Computed values

1. monoclinic ZrO$_2$ (P2$_1$/c, No. 14), baddeleyite cell with a < b < c and β = 99°, tensile strain along [001] under uniaxial-stress conditions: PBEsol (remark: not checked against measurements; the functionals may not fail in the same way) engineering tensile strain at the peak stress 9.4 %
2. cubic AlMo$_3$ (Pm$\bar{3}$n, No. 223), Cr$_3$Si-type crystal, [110] tensile test, cell otherwise free to relax: r2SCAN (remark: not checked against measurements) engineering tensile strain at the peak stress 22.5 %